Sc4RhInGa2 (space group R-3m) by r²SCAN => unscreened Drude plasma energy 3.64 eV, position of the lowest plasmon resonance 13.38 eV, solar absorptance α_s (opaque) 46 %, light transmittance τ_v of a 10 nm layer 30 %, hyperbolic window width 0.00 eV, mean imaginary dielectric constant ε₂ due to interband transitions at wavelengths of 800 to 2500 nm 30
Am (space group Fm-3m) by r²SCAN => unscreened Drude plasma energy 2.48 eV, position of the lowest plasmon resonance 7.86 eV, plasmonic figure of merit −ε′/ε″ at 633 nm 0.02, solar absorptance α_s (opaque) 42 %, light transmittance τ_v of a 10 nm layer 22 %, mean imaginary dielectric constant ε₂ due to interband transitions at wavelengths of 800 to 2500 nm 37
InZr2Hf (space group P4/mmm, #123) by r²SCAN => unscreened Drude plasma energy 4.43 eV, smallest eigenvalue of the unscreened plasma frequency tensor 4.24 eV, position of the lowest plasmon resonance 15.58 eV, solar absorptance α_s (opaque) 43 %, light transmittance τ_v of a 10 nm layer 25 %, hyperbolic window width 0.00 eV
Pt2Ba3Sb3 (space group Cmcm, #63) by r2SCAN+rVV10 => unscreened Drude plasma energy 2.88 eV, smallest eigenvalue of the unscreened plasma frequency tensor 1.79 eV, position of the lowest plasmon resonance 11.49 eV, solar absorptance α_s (opaque) 60 %, light transmittance τ_v of a 10 nm layer 41 %, hyperbolic window width 0.00 eV
Au5Ag6Mg (space group C2/m, #12) by r²SCAN => unscreened Drude plasma energy 7.19 eV, smallest eigenvalue of the unscreened plasma frequency tensor 6.86 eV, plasmonic figure of merit −ε′/ε″ at 633 nm 4.7, solar absorptance α_s (opaque) 16 %, light transmittance τ_v of a 10 nm layer 56 %, hyperbolic window width 0.00 eV
VMn2Zn (space group P4/mmm) by r²SCAN => unscreened Drude plasma energy 4.49 eV, smallest eigenvalue of the unscreened plasma frequency tensor 3.51 eV, position of the lowest plasmon resonance 15.13 eV, solar absorptance α_s (opaque) 46 %, light transmittance τ_v of a 10 nm layer 22 %, hyperbolic window width 0.00 eV
La2Ni4AgP3 (space group P-4m2) by r²SCAN => unscreened Drude plasma energy 3.28 eV, smallest eigenvalue of the unscreened plasma frequency tensor 1.90 eV, position of the lowest plasmon resonance 14.99 eV, solar absorptance α_s (opaque) 50 %, light transmittance τ_v of a 10 nm layer 29 %, hyperbolic window width 0.00 eV
GaFeCu2 (space group P4/mmm, #123) by r²SCAN => unscreened Drude plasma energy 4.03 eV, smallest eigenvalue of the unscreened plasma frequency tensor 2.13 eV, position of the lowest plasmon resonance 16.60 eV, plasmonic figure of merit −ε′/ε″ at 633 nm 0.38, solar absorptance α_s (opaque) 37 %, light transmittance τ_v of a 10 nm layer 15 %